DFT results

HSE06-D3(BJ) on r²SCAN+rVV10 geometries run on multilayer WS2 with 4 layers arranged as AbA–BcB–CaC–AcA, stacking sequence read from the bottom up, capital letters denote anions (remark: not checked against measurements) finished: electrostatic potential step (vacuum above minus below) = -97.9 mV, out-of-plane 2D polarization (positive upward) = -0.867 pC/m